{"formula": "Th3P4-type U₃Sb₄", "case": "Zr_U center, 1 out of 12", "xc": "PBEsol", "remark": "doubtful: the moment doesn't fit the electron count, so bands are partly filled on this k-mesh", "net magnetic moment of the simulation cell (spin only) [μ_B]": 21.52, "largest single-site spin moment (m_max) [μ_B]": 1.870}
{"formula": "NaLiTi₂Ir₂Sn₂", "sg": "P4̄m2, #115", "xc": "PBEsol", "median of the optical transition energies [eV]": 2.749, "LiTiIrSn–NaTiIrSn mixing energy (F4̄3m endmembers as reference) [meV/atom]": 7.919}
{"formula": "Rb₂K₂ZnP₂", "sg": "R3m, #160", "xc": "PET-MAD-S 1.6 (machine-learned potential)", "bulk modulus B_0 [GPa]": 18}
{"formula": "(101) Cs₂PoCl₂Br₄ surface", "sg": "I4/mmm, #139", "case": "18.8-Å-thick slab", "xc": "r2SCAN+SOC", "remark": "doubtful: it includes the strain energy of another functional's geometry", "surface energy [J/m2]": 0.07}
{"formula": "MgZrRh", "sg": "Pnma, #62", "xc": "PET-MAD-S 1.6 (machine-learned potential)", "remark": "without LO-TO splitting", "ω_max(Γ) [cm-1]": 367}
{"formula": "(100) LaRu₂GeSi surface", "sg": "I4mm, #107", "case": "4.2-Å-thick slab", "xc": "r2SCAN", "work function Φ [eV]": 4.06}
{"formula": "Ta₂Nb₂RuCo₇", "sg": "C2/m, #12", "case": "Au_Co center (site 3 of 4), 1 out of 21", "xc": "r2SCAN", "ΔE_sub [eV]": 0.79}
{"formula": "CrAl8", "sg": "I4/mmm", "case": "(001) surface, 3.9 Å film", "xc": "PBEsol", "largest single-site spin moment (m_max) [μ_B]": 2.985}
{"formula": "NbNiGe", "sg": "Pnma", "xc": "PBEsol+DMFT", "largest persistent d-electron local moment in the paramagnet [μ_B]": 0.112, "largest instantaneous d-shell magnetic moment [μ_B]": 1.734, "quasi-particle mass in units of the bare band mass": 1.207}
{"formula": "AlGaN₂", "sg": "P3m1, #156", "case": "neutral Va_Al center (site 1 of 2), 32 atoms/cell", "xc": "r2SCAN", "average displacement of first-nearest-neighbor atoms away from the defect site [angstrom]": 0.218, "max. displacement of host atoms [angstrom]": 0.227}
{"formula": "NiBF5", "sg": "C2/c", "case": "S substituting for F (site 1 of 3), 1 in 20", "xc": "r2SCAN", "remark": "not the ground state", "net magnetic moment of the simulation cell (spin only) [μ_B]": 9, "largest single-site spin moment (m_max) [μ_B]": 1.770}
{"formula": "(010) Sc₂GaAlN₄ surface", "sg": "C2/m, #12", "case": "4.6-Å-thick slab", "xc": "r2SCAN+SOC", "E_vac − E_VBM [eV]": 3.96}
{"formula": "(001) Hf₅Bi₄ surface", "sg": "I4/m, #87", "case": "3.8-Å-thick slab", "xc": "PBEsol", "electronic density of states near the Fermi level (within about 0.2 eV) [states/eV per atom]": 1.194}
{"formula": "Ca₃YNi₈", "sg": "Cm, #8", "case": "neutral Va_Ca center (next to 3 Ca, 12 Ni and 1 Y), 36-atom cell, chemical potentials of the pure elements", "xc": "SOGGA", "remark": "doubtful: it includes the strain energy of another functional's geometry", "energy of formation [eV]": 1.27}
{"formula": "LuPd2Si", "sg": "Pnma", "case": "(100) surface, 10.7 Å film", "xc": "SevenNet-l3i5 (machine-learned potential)", "surface energy [J/m2]": 1.39}
{"formula": "ScAgSe₂", "sg": "P2₁2₁2₁, #19", "xc": "PET-OMat-S+D3(BJ) (machine-learned potential)", "mean atomic volume [Å^3/atom]": 21.4}